crystal, space group, case, theory, E_ads(H) from RPBE [eV], E_ads(S) from RPBE [eV], RPBE adsorption energy of H relative to that of S [eV]
TmPd2Si, Pnma, (101) surface, RPBE, -0.43, -1.898, 1.47